Computed values

[PBEsol] tetragonal BrClCsTl [P4mm, no. 99]: theoretical minimum direct band gap = 2.894 eV